Simulation summary

When SrZnOTe (P63mc) is calculated with r2SCAN shifted to the HSE06 gap, the photon energy at which the direct absorption coefficient reaches 1 μm⁻¹ is 2.95 eV, the calculated absorption edge offset above E_g is 0.05 eV, the photon energy at which the direct absorption coefficient reaches 10 μm⁻¹ is 4.01 eV, the absorption coefficient at 589 nm from direct transitions is 0.00 per μm and the theoretical maximum power conversion efficiency of a 0.5 μm thick solar cell from direct absorption is 4.9 %.
When Li6TeO6 (R-3) is calculated with r2SCAN shifted to the HSE06 gap, the photon energy at which the direct absorption coefficient reaches 1 μm⁻¹ is 5.58 eV, the calculated absorption edge offset above E_g is 0.53 eV, the photon energy at which the direct absorption coefficient reaches 10 μm⁻¹ is 6.01 eV, the absorption coefficient at 589 nm from direct transitions is 0.00 per μm and the theoretical maximum power conversion efficiency of a 0.5 μm thick solar cell from direct absorption is 0.0 %.
We ran r2SCAN shifted to the HSE06 gap on Sr2ZrF8 (I-42m, No. 121) and found that its photon energy at which the direct absorption coefficient reaches 1 μm⁻¹ is 8.96 eV, its calculated absorption edge offset above E_g is 0.15 eV, its photon energy at which the direct absorption coefficient reaches 10 μm⁻¹ is 9.59 eV, its absorption coefficient at 589 nm from direct transitions is 0.00 per μm and its theoretical maximum power conversion efficiency of a 0.5 μm thick solar cell from direct absorption is 0.0 %.
We ran r2SCAN+rVV10 shifted to the HSE06 gap on C2H4O2N2 (P21/c) and found that its photon energy at which the direct absorption coefficient reaches 1 μm⁻¹ is 4.88 eV, its calculated absorption edge offset above E_g is 0.06 eV, its photon energy at which the direct absorption coefficient reaches 10 μm⁻¹ is 5.47 eV, its absorption coefficient at 589 nm from direct transitions is 0.00 per μm and its theoretical maximum power conversion efficiency of a 0.5 μm thick solar cell from direct absorption is 0.0 %.
We ran r2SCAN shifted to the HSE06 gap on CaAgIrF6 (P-31c) and found that its photon energy at which the direct absorption coefficient reaches 1 μm⁻¹ is 4.20 eV, its calculated absorption edge offset above E_g is 0.29 eV, its photon energy at which the direct absorption coefficient reaches 10 μm⁻¹ is 5.43 eV, its absorption coefficient at 589 nm from direct transitions is 0.00 per μm and its theoretical maximum power conversion efficiency of a 0.5 μm thick solar cell from direct absorption is 0.0 %.
We ran r2SCAN shifted to the HSE06 gap on CsScH2As2O8 (P2_1/c, No. 14) and found that its photon energy at which the direct absorption coefficient reaches 1 μm⁻¹ is 6.45 eV, its calculated absorption edge offset above E_g is 0.44 eV, its photon energy at which the direct absorption coefficient reaches 10 μm⁻¹ is 6.93 eV, its absorption coefficient at 589 nm from direct transitions is 0.00 per μm and its theoretical maximum power conversion efficiency of a 0.5 μm thick solar cell from direct absorption is 0.0 %.
We ran r2SCAN shifted to the HSE06 gap+SOC on Fr2IF (P4/nmm, No. 129) and found that its photon energy at which the direct absorption coefficient reaches 1 μm⁻¹ is 4.39 eV, its calculated absorption edge offset above E_g is 0.08 eV, its photon energy at which the direct absorption coefficient reaches 10 μm⁻¹ is 5.42 eV, its absorption coefficient at 589 nm from direct transitions is 0.00 per μm and its theoretical maximum power conversion efficiency of a 0.5 μm thick solar cell from direct absorption is 0.0 %.
We ran r2SCAN+rVV10 shifted to the HSE06 gap on Na3La2SmS6 (C2/m, No. 12) (remark: 4f levels left out) and found that its photon energy at which the direct absorption coefficient reaches 1 μm⁻¹ is 3.76 eV, its calculated absorption edge offset above E_g is 0.51 eV, its photon energy at which the direct absorption coefficient reaches 10 μm⁻¹ is 3.82 eV, its absorption coefficient at 589 nm from direct transitions is 0.00 per μm and its theoretical maximum power conversion efficiency of a 0.5 μm thick solar cell from direct absorption is 0.4 %.
We ran r2SCAN+rVV10 shifted to the HSE06 gap on Si2O3(OH)2 (C2, No. 5) and found that its photon energy at which the direct absorption coefficient reaches 1 μm⁻¹ is 8.85 eV, its calculated absorption edge offset above E_g is 1.27 eV, its photon energy at which the direct absorption coefficient reaches 10 μm⁻¹ is 9.33 eV, its absorption coefficient at 589 nm from direct transitions is 0.00 per μm and its theoretical maximum power conversion efficiency of a 0.5 μm thick solar cell from direct absorption is 0.0 %.
We ran r2SCAN shifted to the HSE06 gap on La2ONCl (C2/m, No. 12) and found that its photon energy at which the direct absorption coefficient reaches 1 μm⁻¹ is 3.46 eV, its calculated absorption edge offset above E_g is 0.25 eV, its photon energy at which the direct absorption coefficient reaches 10 μm⁻¹ is 4.15 eV, its absorption coefficient at 589 nm from direct transitions is 0.00 per μm and its theoretical maximum power conversion efficiency of a 0.5 μm thick solar cell from direct absorption is 1.1 %.
We ran r2SCAN+rVV10 shifted to the HSE06 gap on CaYb(CN2)I2 (Cm) and found that its photon energy at which the direct absorption coefficient reaches 1 μm⁻¹ is 3.13 eV, its calculated absorption edge offset above E_g is 0.06 eV, its photon energy at which the direct absorption coefficient reaches 10 μm⁻¹ is 3.37 eV, its absorption coefficient at 589 nm from direct transitions is 0.00 per μm and its theoretical maximum power conversion efficiency of a 0.5 μm thick solar cell from direct absorption is 3.3 %.
We ran r2SCAN+U+rVV10 shifted to the HSE06 gap on NaMnInBr4 (P2_1/m, No. 11) and found that its photon energy at which the direct absorption coefficient reaches 1 μm⁻¹ is 3.99 eV, its calculated absorption edge offset above E_g is 0.19 eV, its photon energy at which the direct absorption coefficient reaches 10 μm⁻¹ is 4.20 eV, its absorption coefficient at 589 nm from direct transitions is 0.00 per μm and its theoretical maximum power conversion efficiency of a 0.5 μm thick solar cell from direct absorption is 0.0 %.
We ran r2SCAN shifted to the HSE06 gap on Cs4K2CuSi2O8 (P4_2/mnm, No. 136) and found that its photon energy at which the direct absorption coefficient reaches 1 μm⁻¹ is 4.46 eV, its calculated absorption edge offset above E_g is 0.80 eV, its photon energy at which the direct absorption coefficient reaches 10 μm⁻¹ is 5.10 eV, its absorption coefficient at 589 nm from direct transitions is 0.00 per μm and its theoretical maximum power conversion efficiency of a 0.5 μm thick solar cell from direct absorption is 0.0 %.
We ran r2SCAN shifted to the HSE06 gap+SOC on Na3BiSc2Se6 (C2/m, No. 12) and found that its photon energy at which the direct absorption coefficient reaches 1 μm⁻¹ is 2.81 eV, its calculated absorption edge offset above E_g is 0.10 eV, its photon energy at which the direct absorption coefficient reaches 10 μm⁻¹ is 2.81 eV, its absorption coefficient at 589 nm from direct transitions is 0.00 per μm and its theoretical maximum power conversion efficiency of a 0.5 μm thick solar cell from direct absorption is 6.7 %.
When C13H14Br2Ti (C2/c, No. 15) is calculated with r2SCAN+rVV10 shifted to the HSE06 gap, the photon energy at which the direct absorption coefficient reaches 1 μm⁻¹ is 2.81 eV, the calculated absorption edge offset above E_g is 0.04 eV, the photon energy at which the direct absorption coefficient reaches 10 μm⁻¹ is 3.57 eV, the absorption coefficient at 589 nm from direct transitions is 0.00 per μm and the theoretical maximum power conversion efficiency of a 0.5 μm thick solar cell from direct absorption is 5.3 %.
We ran r2SCAN+rVV10 shifted to the HSE06 gap on RbLuSe2 (R-3m, No. 166) and found that its photon energy at which the direct absorption coefficient reaches 1 μm⁻¹ is 3.66 eV, its calculated absorption edge offset above E_g is 0.89 eV, its photon energy at which the direct absorption coefficient reaches 10 μm⁻¹ is 3.73 eV, its absorption coefficient at 589 nm from direct transitions is 0.00 per μm and its theoretical maximum power conversion efficiency of a 0.5 μm thick solar cell from direct absorption is 0.5 %.
When CuMg3O4 (Cmmm, No. 65) is calculated with r2SCAN shifted to the HSE06 gap, the photon energy at which the direct absorption coefficient reaches 1 μm⁻¹ is 3.23 eV, the calculated absorption edge offset above E_g is 0.39 eV, the photon energy at which the direct absorption coefficient reaches 10 μm⁻¹ is 4.35 eV, the absorption coefficient at 589 nm from direct transitions is 0.00 per μm and the theoretical maximum power conversion efficiency of a 0.5 μm thick solar cell from direct absorption is 2.2 %.
When C23H24Cl2CoN5O2P (P1, No. 1) is calculated with r2SCAN+rVV10 shifted to the HSE06 gap, the photon energy at which the direct absorption coefficient reaches 1 μm⁻¹ is 3.86 eV, the calculated absorption edge offset above E_g is 0.00 eV, the photon energy at which the direct absorption coefficient reaches 10 μm⁻¹ is 5.06 eV, the absorption coefficient at 589 nm from direct transitions is 0.00 per μm and the theoretical maximum power conversion efficiency of a 0.5 μm thick solar cell from direct absorption is 0.1 %.
We ran r2SCAN+U shifted to the HSE06 gap on BaLaMnNbO6 (P1, No. 1) and found that its photon energy at which the direct absorption coefficient reaches 1 μm⁻¹ is 3.55 eV, its calculated absorption edge offset above E_g is 0.07 eV, its photon energy at which the direct absorption coefficient reaches 10 μm⁻¹ is 3.78 eV, its absorption coefficient at 589 nm from direct transitions is 0.00 per μm and its theoretical maximum power conversion efficiency of a 0.5 μm thick solar cell from direct absorption is 1.0 %.
When Cu3Mo2O8(OH)2 (P2_1/c, No. 14) is calculated with r2SCAN shifted to the HSE06 gap, the photon energy at which the direct absorption coefficient reaches 1 μm⁻¹ is 3.90 eV, the calculated absorption edge offset above E_g is 0.17 eV, the photon energy at which the direct absorption coefficient reaches 10 μm⁻¹ is 4.24 eV, the absorption coefficient at 589 nm from direct transitions is 0.00 per μm and the theoretical maximum power conversion efficiency of a 0.5 μm thick solar cell from direct absorption is 0.1 %.
When Sr2PdUO6 (C2/m, No. 12) is calculated with r2SCAN shifted to the HSE06 gap, the photon energy at which the direct absorption coefficient reaches 1 μm⁻¹ is 3.00 eV, the calculated absorption edge offset above E_g is 0.19 eV, the photon energy at which the direct absorption coefficient reaches 10 μm⁻¹ is 3.84 eV, the absorption coefficient at 589 nm from direct transitions is 0.00 per μm and the theoretical maximum power conversion efficiency of a 0.5 μm thick solar cell from direct absorption is 4.2 %.
We ran r2SCAN+rVV10 shifted to the HSE06 gap on Cs4B2S5 (Cm, No. 8) and found that its photon energy at which the direct absorption coefficient reaches 1 μm⁻¹ is 3.61 eV, its calculated absorption edge offset above E_g is 0.86 eV, its photon energy at which the direct absorption coefficient reaches 10 μm⁻¹ is 4.21 eV, its absorption coefficient at 589 nm from direct transitions is 0.00 per μm and its theoretical maximum power conversion efficiency of a 0.5 μm thick solar cell from direct absorption is 1.7 %.
We ran r2SCAN+rVV10 shifted to the HSE06 gap on C12H15Cl2CoN4O (P-1, No. 2) and found that its photon energy at which the direct absorption coefficient reaches 1 μm⁻¹ is 4.06 eV, its calculated absorption edge offset above E_g is 0.01 eV, its photon energy at which the direct absorption coefficient reaches 10 μm⁻¹ is 4.12 eV, its absorption coefficient at 589 nm from direct transitions is 0.00 per μm and its theoretical maximum power conversion efficiency of a 0.5 μm thick solar cell from direct absorption is 0.0 %.
When ZnMnF4 (P21/c) is calculated with r2SCAN+U shifted to the HSE06 gap, the photon energy at which the direct absorption coefficient reaches 1 μm⁻¹ is 5.53 eV, the calculated absorption edge offset above E_g is 1.04 eV, the photon energy at which the direct absorption coefficient reaches 10 μm⁻¹ is 7.31 eV, the absorption coefficient at 589 nm from direct transitions is 0.00 per μm and the theoretical maximum power conversion efficiency of a 0.5 μm thick solar cell from direct absorption is 0.0 %.
When Na6MgS4 (P63mc) is calculated with r2SCAN shifted to the HSE06 gap, the photon energy at which the direct absorption coefficient reaches 1 μm⁻¹ is 3.66 eV, the calculated absorption edge offset above E_g is 0.10 eV, the photon energy at which the direct absorption coefficient reaches 10 μm⁻¹ is 4.50 eV, the absorption coefficient at 589 nm from direct transitions is 0.00 per μm and the theoretical maximum power conversion efficiency of a 0.5 μm thick solar cell from direct absorption is 0.7 %.
We ran r2SCAN+rVV10 shifted to the HSE06 gap on TbErSe2Br2 (Pmm2, No. 25) (remark: 4f levels left out) and found that its photon energy at which the direct absorption coefficient reaches 1 μm⁻¹ is 3.79 eV, its calculated absorption edge offset above E_g is 0.64 eV, its photon energy at which the direct absorption coefficient reaches 10 μm⁻¹ is 3.90 eV, its absorption coefficient at 589 nm from direct transitions is 0.00 per μm and its theoretical maximum power conversion efficiency of a 0.5 μm thick solar cell from direct absorption is 0.6 %.
When C13H20BrNO2 (P-1) is calculated with r2SCAN+rVV10 shifted to the HSE06 gap, the photon energy at which the direct absorption coefficient reaches 1 μm⁻¹ is 4.12 eV, the calculated absorption edge offset above E_g is 0.17 eV, the photon energy at which the direct absorption coefficient reaches 10 μm⁻¹ is 4.41 eV, the absorption coefficient at 589 nm from direct transitions is 0.00 per μm and the theoretical maximum power conversion efficiency of a 0.5 μm thick solar cell from direct absorption is 0.0 %.
We ran r2SCAN+U+rVV10 shifted to the HSE06 gap on KZnMnBr5 (C2/c, No. 15) and found that its photon energy at which the direct absorption coefficient reaches 1 μm⁻¹ is 4.73 eV, its calculated absorption edge offset above E_g is 0.41 eV, its photon energy at which the direct absorption coefficient reaches 10 μm⁻¹ is 5.02 eV, its absorption coefficient at 589 nm from direct transitions is 0.00 per μm and its theoretical maximum power conversion efficiency of a 0.5 μm thick solar cell from direct absorption is 0.0 %.
We ran r2SCAN+rVV10 shifted to the HSE06 gap on Al2SeS2 (I4_1md, No. 109) and found that its photon energy at which the direct absorption coefficient reaches 1 μm⁻¹ is 4.08 eV, its calculated absorption edge offset above E_g is 0.27 eV, its photon energy at which the direct absorption coefficient reaches 10 μm⁻¹ is 4.61 eV, its absorption coefficient at 589 nm from direct transitions is 0.00 per μm and its theoretical maximum power conversion efficiency of a 0.5 μm thick solar cell from direct absorption is 0.0 %.
When tetragonal MgF2 is calculated with r2SCAN shifted to the HSE06 gap, the photon energy at which the direct absorption coefficient reaches 1 μm⁻¹ is 9.79 eV, the calculated absorption edge offset above E_g is 0.32 eV, the photon energy at which the direct absorption coefficient reaches 10 μm⁻¹ is 10.28 eV, the absorption coefficient at 589 nm from direct transitions is 0.00 per μm and the theoretical maximum power conversion efficiency of a 0.5 μm thick solar cell from direct absorption is 0.0 %.
We ran r2SCAN shifted to the HSE06 gap on Rb3Co2H9 (P6_3/mmc, No. 194) and found that its photon energy at which the direct absorption coefficient reaches 1 μm⁻¹ is 4.03 eV, its calculated absorption edge offset above E_g is 0.09 eV, its photon energy at which the direct absorption coefficient reaches 10 μm⁻¹ is 6.22 eV, its absorption coefficient at 589 nm from direct transitions is 0.00 per μm and its theoretical maximum power conversion efficiency of a 0.5 μm thick solar cell from direct absorption is 0.0 %.
When CsUO3Cl (P2_1/m, No. 11) is calculated with r2SCAN shifted to the HSE06 gap, the photon energy at which the direct absorption coefficient reaches 1 μm⁻¹ is 3.87 eV, the calculated absorption edge offset above E_g is 0.08 eV, the photon energy at which the direct absorption coefficient reaches 10 μm⁻¹ is 4.25 eV, the absorption coefficient at 589 nm from direct transitions is 0.00 per μm and the theoretical maximum power conversion efficiency of a 0.5 μm thick solar cell from direct absorption is 0.1 %.